Simulation summary

Calculations on a Si atom (bonded to O and 3 C) of intact adsorbed SiMe3(OMe) on bare α-Al2O3(0001) (coverage 0.73 per nm²) with PBEsol ΔSCF on r²SCAN+rVV10 geometries (remark: not checked against measurements; at best metastable, as a reacted form is lower) yield a core-level Si 2p3/2 binding-energy shift (relative to Si bonded to O and 3 C in gaseous SiMe3(OMe)) of 0.42 eV.
Calculations on gaseous Ti(N(CH3)2)4 (at 10 Pa with 100 Pa N2 as the bath gas) with unimolecular rate theory on CCSD(T)//PBE0-D3(BJ) (remark: the same calculation in ωB97M-V missed its lab check on main-group rates) yield a log10 of the total one-step unimolecular decomposition rate in s⁻¹ (100 °C) of -10.8, a log10 of the total one-step unimolecular decomposition rate in s⁻¹ (200 °C) of -4.5, a log10 of the total one-step unimolecular decomposition rate in s⁻¹ (300 °C) of -0.7, a log10 of the total one-step unimolecular decomposition rate in s⁻¹ (400 °C) of 1.4 and a temperature at which the total one-step unimolecular decomposition rate reaches 0.01 s⁻¹ of 260 °C.
With r²SCAN ΔSCF on r²SCAN+rVV10 geometries, we obtain for an O atom (bonded to 2 O, and to Al of the surface) of intact adsorbed O3 on bare Al(111) (coverage 0.91 per nm²) (remark: not checked against measurements; at best metastable, as a reacted form is lower) a core-level O 1s binding-energy shift (relative to O bonded to 2 O in gaseous O3, after adding the adsorbate-free surface's work function) of -9.76 eV, an initial-state part of the O 1s shift (relative to O bonded to 2 O in gaseous O3, after adding the adsorbate-free surface's work function) of -4.31 eV and a final-state (screening) part of the O 1s shift (relative to O bonded to 2 O in gaseous O3, after adding the adsorbate-free surface's work function) of -5.45 eV.
With harmonic transition-state theory on optB88-vdW//rev-vdW-DF2, we obtain for RuCl2(CO)2* → RuCl2(CO)* + CO* on Ru(0001) precovered with 5.9 N atoms/nm² (cell cross-section 1.02 nm^2) (remark: the same calculation in rev-vdW-DF2 missed its lab check on clean surfaces' barriers; the barrier may be too high, as the path starts above the reactants' lowest state; the saddle has no imaginary mode on a rigid slab) a log10 of the forward rate constant in s⁻¹ (200 °C) of -0.3, a log10 of the forward rate constant in s⁻¹ (300 °C) of 1.8 and a log10 of the forward rate constant in s⁻¹ (400 °C) of 3.4.
Calculations on an O atom (bonded to 2 Si at 1.69 to 1.70 Å with an angle of 115°; 2.3 Å from the defect's centre; 2.1 Å into the amorphous Si3N4 from the interface) at a Si dangling bond (backed by three N) (charge 0; spin moment 1 μB; 2.3 Å into the amorphous Si3N4 from the interface) in a stack of SiO2/Si3N4 (model 2) with PBEsol ΔSCF on HSE06 geometries (remark: atoms' shifts narrowly missed their lab check; one small model of the interface; the mean of any spin-split line) yield a core-level O 1s binding-energy shift (relative to the same atom without the defect) of 0.00 eV.
With r²SCAN on r²SCAN+rVV10 geometries, we obtain for the reaction P=O + HF → P(F)-OH of one molecule with one P=O bond in borophosphosilicate glass (Si28B6P4O75, B:P:Si = 3:2:14) (at one 1.46 Å bond picked for a low transition state and for a low product, with the attacked P bonded to 4 O, and the double bond's O to 1 P) (remark: barely checked against measurements; the glass is a bond-switching model; other bonds change too; probably about 0.2 eV too low, to judge by coupled cluster on molecules; the highest of 2 saddles) a transition-state energy (relative to the free gas and the empty glass) of 0.14 eV and an activation barrier (from the molecule's lowest state beside the bond) of 0.53 eV.
Calculations on an O_{i} center in zinc oxide (charge +1, spin 1/2, about C1 symmetry, nucleus: Zn with 4 O at 1.91 to 2.07 Å, 2.07 Å from the atom with the most spin, mean of 2 alike) with r²SCAN on HSE06 geometries (remark: the isotropic part lacks core polarization) yield an isotropic ⁶⁷Zn hyperfine coupling a of -8.35 MHz and an axial ⁶⁷Zn hyperfine coupling b (A∥ = a + 2b) of 1.70 MHz.
With HSE06//r²SCAN+rVV10, we obtain for the reaction O(surface) + 1/2 S2(g) → S(surface) + 1/2 O2(g) on initially bare amorphous HfO2, after replacing 7.5 O per nm² by S (1.20 nm² cell) (remark: not checked against measurements; a rebuilt layer, which a real surface needn't reach; one patch of a glass that a learned potential made; the slab may be too thin) a mean reaction energy (from zero up to this coverage) of 2.01 eV.
Calculations on Zn on Ga's site in β-Ga2O3 (C2/m) (charge 0, spin 1/2, on the Ga site with 4 O at a mean 1.84 Å, about Cs symmetry, nucleus: O with 3 Ga at 1.84 to 1.92 Å, 2.78 Å from the atom with the most spin, mean of 2 alike) with DFT-HSE06 yield a net p spin on the atom (in its PAW sphere) of 0.018 electrons.
With ωB97M-V//ωB97X-D3(BJ), we obtain for gaseous CrOF (name: fluorooxochromium) a ground-state spin multiplicity of 4.
With DFT-r2SCAN, we obtain for a Ga atom (bonded to 5 O; 3.70 Å from the defect) at an O vacancy holding one H (charge +1; as H on metal; the missing O was bonded to 1 In and 3 Zn; nearest metals Zn at 2.0 Å, Zn at 2.1 Å, Zn at 2.4 Å, In at 2.5 Å and In at 3.0 Å) in amorphous multicomponent oxide with In, Ga and Zn cations in a mole ratio of 3:1:1 (remark: such values missed their lab check; a learned potential made the glass) a quadrupole coupling C_Q of ⁷¹Ga of 14.9 MHz and a field-gradient asymmetry η of 0.59.
With transition-state theory on optB88-vdW//r²SCAN+rVV10 (no better than guessing on published processes), we obtain for the initial uptake of tricarbonyl(trimethylenemethane)ruthenium after the inhibitor thiophene (100 Pa; a layer with a one-molecule gap in each cell wherever it stays) on clean (100) face of TiN versus amorphous Si3N4 carrying 4.3 NH2 and 4.3 NH groups per square nanometer (at 10 Pa precursor) (remark: r2SCAN+rVV10 missed its lab check on sticking probabilities; first steps on ideal surfaces, not a film's selectivity; one patch of a glass that a learned potential made; the limits are for a further step that takes 1 s or no time; the slab has a lower form; this approach missed its lab check on selectivity) a lower limit of log10 of the uptake rate on TiN(100) over that on Si3N4 (150 °C) of 5.0, a lower limit of log10 of the uptake rate on TiN(100) over that on Si3N4 (250 °C) of 1.6, a lower limit of log10 of the uptake rate on TiN(100) over that on Si3N4 (350 °C) of -0.8, a upper limit of log10 of the uptake rate on TiN(100) over that on Si3N4 (150 °C) of 11.7, a upper limit of log10 of the uptake rate on TiN(100) over that on Si3N4 (250 °C) of 11.2 and a upper limit of log10 of the uptake rate on TiN(100) over that on Si3N4 (350 °C) of 9.0.
Calculations on the reaction N-H* + Mo(NMe2)4 → N-Mo(NMe2)3* + HNMe2 (Mo(NMe2)4 = tetrakis(dimethylamido)molybdenum) on amorphous Si3N4 surface with 4.3 NH2 nm⁻² and 4.3 NH nm⁻² (simulation cell cross-section 1.16 nm²) with r²SCAN+rVV10 (remark: one patch of a glass that a learned potential made; the slab has a lower form) yield a H-N distance at the transition state (a bond that the reaction forms) of 1.24 Å, a Mo-N distance at the transition state (a bond that the reaction forms) of 2.47 Å, a N-H distance at the transition state (a bond that the reaction breaks) of 1.35 Å, a Mo-N distance at the transition state (a bond that the reaction breaks) of 2.14 Å, a lower bound on the transition state's imaginary frequency of 1003 cm-1 and a zero-point correction to the transition-state energy (relative to the separated reactants) of -0.04 eV.
Calculations on CH3N(C)CH2CH2NC(a) → CH3N(C)CH2CHNC(a) + H(a) on CoAl(110)-Al/Co with optB88-vdW//rev-vdW-DF2 (remark: the same calculation in rev-vdW-DF2 missed its lab check) yield an activation barrier from the adsorbed reactant of 1.41 eV.
With r²SCAN+rVV10 with HSE06 band edges, we obtain for interstitial W in 3R-MoS2 (R3m) (with the pure elements as reservoirs) (remark: a lower state may be missing; not checked against measurements) a formation energy with Fermi level in mid gap of 3.90 eV and a most stable charge with Fermi level in mid gap of 1 e.
With LAK + Landauer transport, we obtain for O at the asymmetric 31° grain boundary (-5 -3 4)/(-3 2 1) in θ-CuAl2 (energetically lowest configuration sampled, 1.81 solute atoms per square nanometre) (remark: the same calculation in r2SCAN missed its lab check on pure metals' clean boundaries) a specific resistance added to the clean boundary's of 0.127 fΩ m², a specific resistance of 1.16 fΩ m², a mean electron reflection probability (incident from the (-5 -3 4) grain) of 52.6 %, a mean electron reflection probability (incident from the (-3 2 1) grain) of 51.2 % and a Landauer conductance per area of 0.4470 ×10¹⁵ S/m².
With HSE06 (relaxed in HSE06), we obtain for V_O in a-In-Ga-O (In:Ga = 2:1) (remark: a learned potential made the glass; not checked against measurements; the RPA puts such levels lower in energy; leaves out sites that trap nothing; some of its traps are shallow in r2SCAN, and may ionise in a larger cell) a standard deviation over sites of the transition level (+2/0) of 0.32 eV, a standard deviation over sites of the transition level (+2/0, after any downhill hop at each charge) of 0.28 eV and a standard deviation over sites of the transition level (+2/0, with both charges kept at one site) of 0.35 eV.
With r²SCAN+rVV10//rev-vdW-DF2, we obtain for the reaction Al(CH3)2* + MoO2Cl2* → Al(CH3)2Cl* + MoO2Cl* on Mo(111) (remark: the same calculation in rev-vdW-DF2 missed its lab check; a lower minimum lies just before the saddle; the top lies below the separated reactants or products) an activation barrier from the separately adsorbed reactants of -0.07 eV.
With ωB97M-V/SMD//B3LYP-D4, we obtain for the intermediate in the aqueous oxidation of the Si-Si bond of Si(OH)3-SiH3 (a cluster model of silicon) by peracetic acid (3 further explicit waters, etchant at 1 mol/L, multistep oxidation; at this point: adduct) a Si-Si Wiberg bond order (bond to the leaving group) of 0.83, an intrinsic atomic orbital charge on the central Si of 1.52 e and an intrinsic atomic orbital charge on the leaving Si of 0.28 e.
With r²SCAN+rVV10, we obtain for anatase TiO2 with 4 Zr for Ti in 8 formula units (one quasi-random cell, stress-free, space group P21) (remark: not checked against measurements) a shortest lattice constant of 3.890 Å, a middle lattice constant of 3.890 Å, a longest lattice constant of 10.142 Å, a volume per formula unit of 38.36 Å³ and a largest displacement from an ideal site of 0.22 Å.
Calculations on the transition state of the gas-phase abstraction SiH2Cl2 + O → SiHCl2 + OH (triplet path) with ωB97X-D3(BJ) yield a Si-H distance (breaking bond) of 1.57 Å, a Si-H Mayer bond order (breaking bond) of 0.70, a O-H distance (forming bond) of 1.40 Å and a O-H Mayer bond order (forming bond) of 0.30.
With HSE06 + transition-state theory with r²SCAN prefactors, we obtain for V_O in a-In-Ga-Zn-O (In:Ga:Zn = 3:2:1) (mean over samples) (remark: a learned potential made the glass; not checked against measurements) a log10 of the defect's diffusivity in cm²/s (charge +2, at 100 °C) of -19.4, a log10 of the defect's diffusivity in cm²/s (charge +2, at 200 °C) of -15.6, a log10 of the defect's diffusivity in cm²/s (charge +2, at 300 °C) of -13.0 and a log10 of the defect's diffusivity in cm²/s (charge +2, at 400 °C) of -11.3.
Calculations on Si(OSiH3)2F–OSiH3 + H2O (aqueous Si–O cleavage assisted by HF, SiO2 cluster model) (3 added explicit waters, c(etchant) = 1 mol/L, along the associative path) with PBE0-D3(BJ)/SMD//B3LYP-D4 (remark: this method missed its lab check; the change with temperature is unreliable) yield a log10 of the Eyring rate per bond in s⁻¹ (80 °C, 1 mol/L of etchant) of 0.7.
Calculations on the reaction O-H* + Mo(C6H6)2 → O-Mo(C6H6)(C6H6·H)* on hydroxylated m-ZrO2(-111) with 4.5 bridging OH/nm² (A = 1.33 nm², P = 10 Pa) with transition-state theory on optB88-vdW//r²SCAN+rVV10 (remark: r2SCAN+rVV10 missed its lab check on sticking probabilities; a lower path may exist; from a constrained structure, not a true saddle; with estimated vibrations) yield a log10 of the rate constant of the reaction from the adsorbed state in s⁻¹ (250 °C) of -13.3.